First-principles data

1. CoPtNiAl3 (No. 38): DFT-PBEsol volume 13 Å³/atom
2. MgAlB4 (No. 71), Ga-on-Al substitution, 1 in every 4 substituted: DFT-PBEsol substitution energy 1.3 eV
3. PtS2 (No. 164), 2D sheet, 3-layer: PBE+D3(BJ) mean distance to the nearest neighbour 2.389 Å, height between the outermost atoms 11.92 Å, mean spacing of the layers 4.734 Å
4. Ti2CuAl (No. 47): PET-OMAD-S (machine-learned potential) lowest optical phonon at the zone centre (negative if imaginary) 155.8 cm⁻¹
5. Hf4C3N (No. 166): DFT-r2SCAN lattice constant a 3.260 Å, lattice constant c 31.89 Å
6. orthorhombic PtSi (Pnma), (001) surface, 14.8 Å film: DFT-PBEsol density of states within about 0.2 eV of the Fermi level 0.345 states/eV per atom
7. Fe2Co (001) surface (No. 69), film thickness 6.0 Å: DFT-PBE surface energy 2.5 J/m2
8. matlockite-type BaFI (P4/nmm), Te substituting for I, 1 in 8: SevenNet-l3i5+D3(BJ) (machine-learned potential) substitution energy 2.3 eV